Simulation summary

Within DFT (r2SCAN), Sr2PdPtN2 (Pmmm, No. 47) is found to have a shear modulus of 45.4 GPa, a Young's modulus E of 118 GPa, a ν of 0.30, a ρ_calc of 7.43 g/cc, a bulk modulus of 91.0 GPa and a universal anisotropy of 1.9.

Within DFT (r2SCAN), Fe3Ge4 (C2/m) is found to have a shear modulus of 66.1 GPa, a Young's modulus E of 165 GPa, a ν of 0.25, a ρ_calc of 7.30 g/cc, a bulk modulus of 107 GPa and a universal anisotropy of 0.87.

Within DFT (r2SCAN), HfPd4Pt4 (I4/mmm, No. 139) is found to have a shear modulus of 69.6 GPa, a Young's modulus E of 189 GPa, a ν of 0.36, a ρ_calc of 16.5 g/cc, a bulk modulus of 218 GPa and a universal anisotropy of 0.87.

Y2Co2Ag (Cmmm, No. 65) was studied in DFT (r2SCAN), where its shear modulus equals 28.9 GPa, its Young's modulus E equals 76.9 GPa, its ν equals 0.33, its ρ_calc equals 6.67 g/cc, its bulk modulus equals 74.8 GPa and its universal anisotropy equals 0.82.

Within DFT (r2SCAN), Mg4Ni2Ga3 (C2/m, No. 12) is found to have a shear modulus of 40.5 GPa, a Young's modulus E of 103 GPa, a ν of 0.27, a ρ_calc of 4.72 g/cc, a bulk modulus of 70.8 GPa and a universal anisotropy of 1.1.

NiIn2SnO6 (R3, No. 146) was studied in r²SCAN+U, where its shear modulus equals 73.8 GPa, its Young's modulus E equals 194 GPa, its ν equals 0.32, its ρ_calc equals 7.03 g/cc, its bulk modulus equals 173 GPa and its universal anisotropy equals 0.11.

Ti2Te3 (C2/m, No. 12) was studied in DFT (r2SCAN), where its shear modulus equals 33.0 GPa, its Young's modulus E equals 80.1 GPa, its ν equals 0.21, its ρ_calc equals 6.19 g/cc, its bulk modulus equals 46.3 GPa and its universal anisotropy equals 0.29.

Mg3Ge6P8 (P4332, No. 212) was studied in DFT (r2SCAN), where its shear modulus equals 32.0 GPa, its Young's modulus E equals 79.7 GPa, its ν equals 0.24, its ρ_calc equals 3.32 g/cc, its bulk modulus equals 51.8 GPa and its universal anisotropy equals 0.27.